First-principles data

We ran r²SCAN ΔSCF on r²SCAN+rVV10 geometries on a surface Ta atom (bonded to 10 Ta, and to 3 C of the adsorbate; 0.2 Å above the adsorbate-free surface's top heavy atom) beside the adsorbed product of the step RuCp2 → Ru(C5H5)* + C5H5* on clean Ta(110) (surface concentration Γ = 0.81 nm⁻²) (remark: its lab check passed, but had no case like this; the product may have lower forms) and found that its Ta 4f7/2 BE (vs. E_F, one-point calibration to experiment) is 22.05 eV, its Ta 4f7/2 chemical shift referenced to the substrate's own Ta 4f7/2 line is 0.48 eV, its initial-state term of ΔE_B(Ta 4f7/2) relative to the substrate line is 0.48 eV and its relaxation contribution to the Ta 4f7/2 chemical shift with respect to the substrate peak is 0.00 eV. We ran PBEsol ΔSCF on r²SCAN+rVV10 geometries on a surface Ta atom (bonded to 3 N, and to Mo of the adsorbate; level with the adsorbate-free surface's top heavy atom) beside reacted MoCl5 (split into Cl2Mo (on Ta) and 3 × Cl (on Ta)) on bare θ-TaN(0001), ending in Ta (surface concentration Γ = 1.12 nm⁻²) (remark: its lab check passed, but had no case like this; the surface is metastable, as it has a lower form; its calibration, in a metal, may not carry over; other products may be lower) and found that its Ta 4f7/2 BE (vs. E_F, one-point calibration to experiment) is 22.22 eV. We ran PBEsol ΔSCF on r²SCAN+rVV10 geometries on a Ta atom (bonded to 5 I, and to O of the surface) of intact adsorbed TaI5 on (101) surface of α-cristobalite SiO₂ with a single-silanol density of 4.9 nm⁻² (surface concentration Γ = 0.61 nm⁻²) (remark: its lab check passed, but had no case like this; its calibration, in a metal, may not carry over; less sure for a transition metal in a compound) and found that its binding energy E_b of the tantalum 4f7/2 level with respect to the vacuum level of the surface without adsorbates (calibrated to one measured line) is 31.47 eV.